Computed values

r2SCAN predicts that W occupying Si sites at the (131) twin plane in C54 TiSi₂ (1.37 solute atoms per nm², with a the shortest axis and c the longest) has a shortest W-Si contact of 2.43 angstrom, a shortest W-Ti contact of 2.71 angstrom, a Bader charge of the W solute of -0.11 e and a normal expansion relative to the clean grain boundary of 0.11 angstrom.